Computed values

Compound & Case & Theory & Remark & Result \\
\hline
hydroxylated α-cristobalite SiO2(101) (single silanols, 4.9 OH/nm²) & band of the torsion of OH bonded to Si (one mode per cell) at the reacting site after the step O-HfCl(OH)2* + H2O → O-Hf(OH)3* + HCl (earlier: HfCl4 binds at O-H and loses Cl as HCl, then H2O replaces the grafted group's Cl with OH, releasing HCl (twice)), cell area 1.6 nm² & PBEsol & not checked against measurements; the product may have lower forms; rough, from few k-points & IR intensity per cell summed over both in-plane directions 150 km/mol \\
the reactant complex of the gas-phase protolysis Sc(Me-amd)3 + CH3OH → Sc(Me-amd)2(CH3O) + HMe-amd & singlet; HMe-amd: N,N'-dimethylacetamidine, Me-amd: N,N'-dimethylacetamidinate & ωB97X-D3(BJ) & - & Sc-N bond length (bond that breaks during the reaction) 2.19 Å; bond order (Mayer) of the Sc–N bond broken on going from reactants to products 0.87; H-O bond length (bond that breaks during the reaction) 1.00 Å; bond order (Mayer) of the H–O bond broken on going from reactants to products 0.87; Sc-O internuclear distance for the bond formed in going from reactants to products 2.30 Å; Sc–O Mayer BO (bond made in the reaction) 0.37 \\
Nb/Pd(111) (single adatom, B step, triangular microfacet) & - & r2SCAN+rVV10 & this method missed its lab check on barriers; the adatom is metastable, as it's lower once it enters or rearranges the surface; the slab's magnetism may be an artefact & E_a for hopping on the upper terrace 0.034 eV; activation energy for adatom hopping along the foot of the step 0.423 eV; step-down diffusion barrier via the hopping mechanism, relative to the upper-edge site 1.392 eV; Ehrlich–Schwoebel barrier for hopping (step-descent saddle energy minus terrace saddle energy) 1.358 eV; step-edge exchange barrier for downward transport, referenced to the adatom at the upper edge 0.123 eV; ΔE_ES for the exchange mechanism, E_TS(descent) − E_TS(terrace) 0.089 eV \\
beta-Ga2O3 & (V_{O} + Hf_{Ga}) complex, Ga site with 6 O neighbours at a mean 2.00 Å and O site with 3 Ga neighbours at a mean 1.87 Å, magnetic moment 1 μ_B at q = +2 and 0 μ_B at q = +1, metastable configuration at q = +2 & r2SCAN + one-dimensional multiphonon theory with HSE06 coupling & one charge is never the lowest (negative U); the pair isn't bound at some charges; from an extrapolated curve; other routes probably dominate; such values missed their lab check badly, and real capture can be far faster & electron capture cross-section σ_n at room temperature via direct multiphonon emission, defect charge q = +2 before capture 1e-14 cm² \\